First-principles data

crystal	space group	case	functional	GGA-RPBE atomic volume [A^3/atom]	ΔE_f (RPBE) [eV per atom]
tetragonal In₂NaPS₂	I4̄m2	compare: mixture	RPBE	28.32	-0.639